Relaxed structures from a DFT study of the reaction Ge2H6(g) → Ge2H5* + H* (dissociative adsorption; Ge2H5 goes to the Ge atom and H to the Sn atom) at the two atoms of one dimer (bare Ge and bare Sn) on otherwise H-covered Ge(001)-2×1

They can include metastable forms and reference structures, such as a clean host or a free molecule. Learned potentials proposed many of the starting structures, and made any amorphous part.

A slab (Ge113H52Sn), relaxed in r2SCAN+rVV10 with the first 64 atoms held:
166
Lattice="16.001 0 0 0 16.001 0 0 0 27.5" pbc="T T F"
H 2 0.829 6
H 6 0.829 6
H 10.001 0.829 6
H 14.001 0.829 6
H 2 3.171 6
H 6 3.171 6
H 10.001 3.171 6
H 14.001 3.171 6
H 2 4.829 6
H 6 4.829 6
H 10.001 4.829 6
H 14.001 4.829 6
H 2 7.171 6
H 6 7.171 6
H 10.001 7.171 6
H 14.001 7.171 6
H 2 8.83 6
H 6 8.83 6
H 10.001 8.83 6
H 14.001 8.83 6
H 2 11.172 6
H 6 11.172 6
H 10.001 11.172 6
H 14.001 11.172 6
H 2 12.83 6
H 6 12.83 6
H 10.001 12.83 6
H 14.001 12.83 6
H 2 15.172 6
H 6 15.172 6
H 10.001 15.172 6
H 14.001 15.172 6
Ge 2 2 7
Ge 6 2 7
Ge 10.001 2 7
Ge 14.001 2 7
Ge 2 6 7
Ge 6 6 7
Ge 10.001 6 7
Ge 14.001 6 7
Ge 2 10.001 7
Ge 6 10.001 7
Ge 10.001 10.001 7
Ge 14.001 10.001 7
Ge 2 14.001 7
Ge 6 14.001 7
Ge 10.001 14.001 7
Ge 14.001 14.001 7
Ge 0 2 8.414
Ge 4 2 8.414
Ge 8.001 2 8.414
Ge 12.001 2 8.414
Ge 0 6 8.414
Ge 4 6 8.414
Ge 8.001 6 8.414
Ge 12.001 6 8.414
Ge 0 10.001 8.414
Ge 4 10.001 8.414
Ge 8.001 10.001 8.414
Ge 12.001 10.001 8.414
Ge 0 14.001 8.414
Ge 4 14.001 8.414
Ge 8.001 14.001 8.414
Ge 12.001 14.001 8.414
Ge 4.032 0 9.823
Ge 7.967 0 9.82
Ge 12.033 0 9.819
Ge 15.97 0.001 9.818
Ge 4.03 3.999 9.82
Ge 7.975 4.003 9.827
Ge 12.033 4 9.822
Ge 15.969 3.999 9.819
Ge 4.03 8.001 9.822
Ge 7.976 8.001 9.825
Ge 12.039 8.001 9.823
Ge 15.964 8.001 9.823
Ge 4.029 12.001 9.822
Ge 7.973 11.997 9.829
Ge 12.024 11.997 9.828
Ge 15.966 12.002 9.819
Ge 1.999 0.004 11.146
Ge 2 4.001 11.146
Ge 1.998 8.003 11.147
Ge 1.996 12.004 11.145
Ge 9.999 15.999 11.141
Ge 10.006 4.003 11.16
Ge 10.008 7.999 11.154
Ge 9.996 11.983 11.175
Ge 6 0 11.322
Ge 14.004 0.003 11.312
Ge 5.999 3.995 11.315
Ge 14.003 4 11.314
Ge 6.001 8.004 11.316
Ge 14.002 8 11.329
Ge 5.997 12.005 11.319
Ge 13.999 12.001 11.314
Ge 1.999 2.003 12.511
Ge 10.003 1.993 12.509
Ge 1.998 6.002 12.508
Ge 10.054 6.011 12.53
Ge 1.993 10.005 12.509
Ge 1.994 14.005 12.507
Ge 10.001 14.003 12.509
Ge 10.037 9.971 12.559
Ge 6.002 2.001 12.786
Ge 13.999 1.999 12.773
Ge 5.989 6.001 12.769
Ge 13.982 5.988 12.78
Ge 5.985 10.003 12.781
Ge 13.977 10.011 12.779
Ge 6 14.001 12.786
Ge 13.995 14.006 12.767
Ge 8.115 5.967 14.041
Ge 0.114 2.004 14.067
Ge 3.881 2.002 14.072
Ge 8.123 1.998 14.072
Ge 11.886 1.99 14.065
Ge 0.105 5.996 14.053
Ge 3.878 6.001 14.072
Ge 11.912 6.065 14.132
Ge 11.911 9.931 14.14
Ge 0.097 10.008 14.05
Ge 3.869 10.011 14.08
Ge 8.093 10.021 14.094
Ge 0.107 14.009 14.061
Ge 3.875 14.008 14.067
Ge 8.122 14.003 14.072
Ge 11.886 14.012 14.062
Ge 8.971 7.98 15.14
Ge 0.746 0.003 15.328
Ge 3.241 0.003 15.332
Ge 8.761 0 15.336
Ge 11.257 0 15.329
Ge 0.746 4.006 15.327
Ge 3.242 4.002 15.333
Ge 8.794 3.994 15.323
Ge 11.291 4.004 15.299
Ge 0.717 8.004 15.309
Ge 3.208 8.003 15.316
Ge 0.726 12.004 15.318
Ge 3.216 12.017 15.329
Ge 8.802 12.016 15.333
Ge 11.298 11.998 15.298
Sn 11.597 7.994 16
H 5.794 10.437 16.603
H 6.057 6.674 16.691
H 0.211 0 16.771
H 3.777 -0.001 16.774
H 8.223 -0.001 16.778
H 11.792 -0.001 16.771
H 0.212 4.007 16.771
H 3.78 4.008 16.776
H 8.233 4.027 16.759
H 11.786 3.969 16.757
H 0.197 8.002 16.758
H 3.706 7.995 16.776
H 0.195 12.003 16.763
H 3.729 12.036 16.78
H 8.262 12.016 16.776
H 11.793 12.039 16.757
H 8.229 7.861 16.873
Ge 6.843 7.591 17.617
Ge 5.945 9.788 17.97
H 4.601 9.704 18.675
H 6.94 10.569 18.817
H 7.289 6.839 18.866

A slab (Ge113H52Sn), relaxed in r2SCAN+rVV10 with the first 64 atoms held:
166
Lattice="16.001 0 0 0 16.001 0 0 0 27.5" pbc="T T F"
H 2 0.829 6
H 6 0.829 6
H 10.001 0.829 6
H 14.001 0.829 6
H 2 3.171 6
H 6 3.171 6
H 10.001 3.171 6
H 14.001 3.171 6
H 2 4.829 6
H 6 4.829 6
H 10.001 4.829 6
H 14.001 4.829 6
H 2 7.171 6
H 6 7.171 6
H 10.001 7.171 6
H 14.001 7.171 6
H 2 8.83 6
H 6 8.83 6
H 10.001 8.83 6
H 14.001 8.83 6
H 2 11.172 6
H 6 11.172 6
H 10.001 11.172 6
H 14.001 11.172 6
H 2 12.83 6
H 6 12.83 6
H 10.001 12.83 6
H 14.001 12.83 6
H 2 15.172 6
H 6 15.172 6
H 10.001 15.172 6
H 14.001 15.172 6
Ge 2 2 7
Ge 6 2 7
Ge 10.001 2 7
Ge 14.001 2 7
Ge 2 6 7
Ge 6 6 7
Ge 10.001 6 7
Ge 14.001 6 7
Ge 2 10.001 7
Ge 6 10.001 7
Ge 10.001 10.001 7
Ge 14.001 10.001 7
Ge 2 14.001 7
Ge 6 14.001 7
Ge 10.001 14.001 7
Ge 14.001 14.001 7
Ge 0 2 8.414
Ge 4 2 8.414
Ge 8.001 2 8.414
Ge 12.001 2 8.414
Ge 0 6 8.414
Ge 4 6 8.414
Ge 8.001 6 8.414
Ge 12.001 6 8.414
Ge 0 10.001 8.414
Ge 4 10.001 8.414
Ge 8.001 10.001 8.414
Ge 12.001 10.001 8.414
Ge 0 14.001 8.414
Ge 4 14.001 8.414
Ge 8.001 14.001 8.414
Ge 12.001 14.001 8.414
Ge 4.03 0 9.822
Ge 7.967 0 9.819
Ge 12.036 0 9.819
Ge 15.97 0 9.82
Ge 4.028 4 9.82
Ge 7.975 4.003 9.827
Ge 12.031 4.002 9.826
Ge 15.966 4 9.822
Ge 4.027 8 9.82
Ge 7.977 8 9.824
Ge 12.04 8 9.825
Ge 15.962 8 9.825
Ge 4.026 12.002 9.818
Ge 7.974 11.998 9.826
Ge 12.03 11.999 9.826
Ge 15.966 12.002 9.821
Ge 1.999 0.001 11.148
Ge 1.998 4.001 11.147
Ge 1.997 8.001 11.147
Ge 1.997 12.002 11.147
Ge 10.001 15.999 11.137
Ge 10.004 4.01 11.167
Ge 10.008 7.997 11.154
Ge 10.002 11.989 11.165
Ge 5.999 -0.001 11.317
Ge 14.005 0.001 11.317
Ge 5.997 3.994 11.312
Ge 14 4.005 11.322
Ge 6 8 11.309
Ge 14.002 8 11.336
Ge 5.995 12.01 11.309
Ge 14.001 11.998 11.32
Ge 1.998 2.001 12.511
Ge 10.005 1.993 12.504
Ge 1.997 6.001 12.511
Ge 10.048 6.018 12.547
Ge 1.995 10.001 12.509
Ge 10.048 9.978 12.542
Ge 1.997 14.001 12.511
Ge 10.004 14.004 12.506
Ge 5.998 1.999 12.778
Ge 13.999 1.999 12.776
Ge 5.985 5.998 12.766
Ge 13.978 5.992 12.797
Ge 5.978 10.006 12.757
Ge 13.98 10.01 12.791
Ge 5.999 14.002 12.781
Ge 13.999 14.003 12.775
Ge 8.091 10.042 14.043
Ge 0.115 2.001 14.07
Ge 3.881 1.999 14.07
Ge 8.119 1.992 14.057
Ge 11.883 1.989 14.065
Ge 0.109 5.999 14.063
Ge 3.879 6 14.073
Ge 8.099 5.976 14.056
Ge 11.905 9.933 14.145
Ge 0.108 10.004 14.062
Ge 3.876 10.005 14.069
Ge 0.114 14.002 14.069
Ge 3.881 14.002 14.068
Ge 8.12 14.004 14.063
Ge 11.884 14.01 14.065
Ge 11.901 6.073 14.155
Ge 8.926 8.017 15.135
Ge 0.75 0.001 15.33
Ge 3.246 0 15.331
Ge 8.756 -0.001 15.328
Ge 11.251 -0.001 15.328
Ge 0.75 4.004 15.329
Ge 3.245 3.999 15.331
Ge 8.782 3.982 15.315
Ge 11.281 4 15.304
Ge 0.74 8.002 15.322
Ge 3.237 8.003 15.326
Ge 0.748 11.999 15.328
Ge 3.243 12.005 15.331
Ge 8.784 12.012 15.322
Ge 11.282 11.998 15.301
Sn 11.552 8.011 16.017
H 8.209 3.969 16.748
H 7.816 8.2 16.696
H 0.218 0 16.774
H 3.783 0.001 16.773
H 11.782 0.001 16.772
H 0.22 4.001 16.774
H 3.785 4.002 16.774
H 11.772 3.953 16.764
H 0.215 8.002 16.769
H 3.766 8.008 16.774
H 0.216 11.999 16.772
H 3.782 12.002 16.772
H 8.223 11.988 16.756
H 11.773 12.038 16.761
H 8.212 15.994 16.767
H 6.223 6.317 16.884
Ge 7.102 7.225 17.733
H 9.943 5.694 18.02
H 6.245 8.186 18.552
Ge 8.852 6.147 18.975
H 8.257 4.955 19.71
H 9.411 7.148 19.974

A slab (Ge113H52Sn), relaxed in r2SCAN+rVV10 with the first 64 atoms held:
166
Lattice="16.001 0 0 0 16.001 0 0 0 27.5" pbc="T T F"
H 2 0.829 6
H 6 0.829 6
H 10.001 0.829 6
H 14.001 0.829 6
H 2 3.171 6
H 6 3.171 6
H 10.001 3.171 6
H 14.001 3.171 6
H 2 4.829 6
H 6 4.829 6
H 10.001 4.829 6
H 14.001 4.829 6
H 2 7.171 6
H 6 7.171 6
H 10.001 7.171 6
H 14.001 7.171 6
H 2 8.83 6
H 6 8.83 6
H 10.001 8.83 6
H 14.001 8.83 6
H 2 11.172 6
H 6 11.172 6
H 10.001 11.172 6
H 14.001 11.172 6
H 2 12.83 6
H 6 12.83 6
H 10.001 12.83 6
H 14.001 12.83 6
H 2 15.172 6
H 6 15.172 6
H 10.001 15.172 6
H 14.001 15.172 6
Ge 2 2 7
Ge 6 2 7
Ge 10.001 2 7
Ge 14.001 2 7
Ge 2 6 7
Ge 6 6 7
Ge 10.001 6 7
Ge 14.001 6 7
Ge 2 10.001 7
Ge 6 10.001 7
Ge 10.001 10.001 7
Ge 14.001 10.001 7
Ge 2 14.001 7
Ge 6 14.001 7
Ge 10.001 14.001 7
Ge 14.001 14.001 7
Ge 0 2 8.414
Ge 4 2 8.414
Ge 8.001 2 8.414
Ge 12.001 2 8.414
Ge 0 6 8.414
Ge 4 6 8.414
Ge 8.001 6 8.414
Ge 12.001 6 8.414
Ge 0 10.001 8.414
Ge 4 10.001 8.414
Ge 8.001 10.001 8.414
Ge 12.001 10.001 8.414
Ge 0 14.001 8.414
Ge 4 14.001 8.414
Ge 8.001 14.001 8.414
Ge 12.001 14.001 8.414
Ge 4.031 0 9.822
Ge 7.968 0 9.82
Ge 12.035 0 9.82
Ge 15.971 0 9.82
Ge 4.027 3.999 9.819
Ge 7.974 4.003 9.826
Ge 12.031 4.002 9.826
Ge 15.966 4 9.821
Ge 4.028 8 9.82
Ge 7.977 8 9.824
Ge 12.04 8 9.825
Ge 15.963 8.001 9.824
Ge 4.027 12.002 9.819
Ge 7.974 11.999 9.826
Ge 12.031 11.999 9.826
Ge 15.967 12.002 9.821
Ge 2 0 11.148
Ge 10.001 -0.001 11.14
Ge 1.997 4 11.147
Ge 1.997 8.001 11.147
Ge 1.997 12.001 11.147
Ge 10.002 4.01 11.166
Ge 10.008 8.001 11.154
Ge 10.002 11.992 11.165
Ge 6 -0.001 11.318
Ge 14.005 0 11.317
Ge 5.996 3.992 11.31
Ge 14.002 4.004 11.321
Ge 6.001 8.001 11.31
Ge 14.003 8 11.335
Ge 5.996 12.009 11.31
Ge 14.002 11.998 11.32
Ge 1.998 2 12.511
Ge 10.004 1.995 12.506
Ge 1.996 6 12.509
Ge 10.048 6.019 12.544
Ge 1.996 10.001 12.51
Ge 10.045 9.983 12.542
Ge 1.999 14.001 12.511
Ge 10.004 14.005 12.508
Ge 5.999 1.999 12.78
Ge 14 1.998 12.776
Ge 5.981 5.996 12.761
Ge 13.982 5.992 12.794
Ge 5.983 10.005 12.762
Ge 13.983 10.009 12.792
Ge 6 14.002 12.782
Ge 14 14.003 12.776
Ge 0.115 2 14.07
Ge 3.881 1.999 14.069
Ge 8.12 1.993 14.063
Ge 11.885 1.989 14.065
Ge 0.111 5.999 14.064
Ge 3.877 5.997 14.069
Ge 8.094 5.961 14.051
Ge 11.905 6.068 14.148
Ge 11.905 9.936 14.14
Ge 0.111 10.002 14.064
Ge 3.878 10.003 14.069
Ge 8.094 10.039 14.053
Ge 0.115 14.001 14.07
Ge 3.882 14.001 14.07
Ge 8.121 14.004 14.066
Ge 11.886 14.011 14.066
Ge 8.928 8 15.121
Ge 0.751 0 15.33
Ge 3.246 0 15.331
Ge 8.757 -0.001 15.332
Ge 11.253 0 15.329
Ge 0.75 4.002 15.328
Ge 3.245 3.998 15.33
Ge 8.785 3.984 15.322
Ge 11.284 4.001 15.304
Ge 0.747 8 15.325
Ge 3.245 8 15.326
Ge 0.75 11.998 15.329
Ge 3.245 12.003 15.331
Ge 8.788 12.014 15.327
Ge 11.286 11.998 15.303
Sn 11.547 8.007 15.998
H 7.75 7.909 16.622
H 0.218 0 16.774
H 3.783 0.001 16.773
H 8.216 0.001 16.773
H 11.786 0.002 16.773
H 0.219 4 16.773
H 3.783 4.002 16.772
H 8.214 3.994 16.754
H 11.777 3.959 16.764
H 0.219 7.999 16.771
H 3.787 8 16.769
H 0.218 11.999 16.773
H 3.785 11.999 16.773
H 8.226 12.001 16.761
H 11.779 12.035 16.762
H 10.04 5.691 18.123
Ge 8 8.215 18.167
H 8.818 9.496 18.195
H 6.581 8.481 18.665
Ge 9.068 6.286 19.126
H 7.992 5.274 19.493
H 9.809 6.731 20.378
